| Crystal | Space group | Case | Theory | Remark | Top optical phonon [cm⁻¹] |
|---|---|---|---|---|---|
| hexagonal TiSiO4 | P6_3mc | - | optPBE-vdW | without LO-TO splitting | 1108 |
| orthorhombic InGa2AlAs4 | Amm2 | [100] axis strained uniaxially by -2% | PET-OMat-S (machine-learned potential) | without LO-TO splitting | 339 |
| rhombohedral BaMgTl2Cl6 | R-3 | at the lattice parameters of SrMgTl2Cl6 | GAM | without LO-TO splitting | 264 |
| tetragonal HfNI | P4/nmm | - | HSE06+D3(BJ) | without LO-TO splitting | 723 |
| tetragonal Cs2TeI4 | I4/mmm | - | PET-MAD-S 1.6 (machine-learned potential) | without LO-TO splitting | 135 |
| cubic Ti2PdAu | Fm-3m | - | HSE | without LO-TO splitting | 207 |
| Y3Zn2Ga | P4/mmm | - | GGA-PBEsol | without LO-TO splitting | 159 |
| hexagonal Zr3AgAl3Si2 | P-62m | - | HSE | without LO-TO splitting | 357 |
| VRuNiAu | Pmmm | on the lattice of VRuPtAu | r²SCAN | doubtful; without LO-TO splitting | 187 |
| Hf2ZnN | R-3m | +2.4% biaxial strain in the (0001) plane | r²SCAN | without LO-TO splitting | 498 |
| cubic Co7Cu | Fm-3m | - | r²SCAN | without LO-TO splitting | 302 |
| trigonal In3Ga3S3Te2Se | P31m | - | r²SCAN+D3(BJ) | without LO-TO splitting | 285 |
| triclinic Lu3AuO6 | P-1 | at the lattice parameters of Lu3CuO6 | HSE | without LO-TO splitting | 727 |
| tetragonal Sc4RhIn | P4/mmm | at the lattice parameters of Hf4RhIn | GGA-PBEsol | without LO-TO splitting | 264 |
| tetragonal NaTlS | P4/nmm | - | vdW-DF2 | without LO-TO splitting | 194 |
| trigonal InAl3Sb4 | P3m1 | - | GGA-PBEsol | without LO-TO splitting | 319 |